- Mo(acac)3–O₂–CH₃OH thermal ALD process for Mo on Mo(110), doses: 10 Pa for 2 s then 100 Pa for 10 s then 100 Pa for 10 s, with 5 s purges, acac: acetylacetonate: a mean-field microkinetic model on RPBE//rev-vdW-DF2 (worse than guessing on published processes) (remark: this model missed its lab check; the precursor already loosens a ligand as it lands; the model has no sink for the precursor's carbon, so any that stays limits growth; saturation is unsure, as dense layers rebuild the surface; no growth of Mo; that may be false, as this functional puts deposition too far uphill; not yet steady) net growth per cycle (GPC) of Mo at 200 °C 0.011 atoms/nm²